Simulation summary

WVTe4 (space group R3m), on the lattice of WMoTe4 by r2SCAN+rVV10 -> magnetic moment per atom 0.17 Bohr magnetons per atom
Ca3Sn2PbTe6 (space group C2/m), +1% biaxial strain in the (001) plane by r2SCAN+SOC -> computed lowest direct band-gap energy E_dir 0.152 eV